First-principles data

KTl (Cmce, no. 64), neutral K vacancy (next to 6 K and 4 Tl), 24-atom supercell
functional: PBEsol
remark: doubtful: the moment doesn't fit the electron count, so bands are partly filled on this k-mesh
net magnetic moment of the simulation cell (spin only): 0.826 μB
highest spin magnetic moment among all atomic sites: 0.041 μB

BaSc2Se4O12 (P-1), Ga substituting for Se (site 2 of 2), 1 in 8
functional: PBEsol
net magnetic moment of the simulation cell (spin only): 0.999 μB
highest spin magnetic moment among all atomic sites: 0.067 μB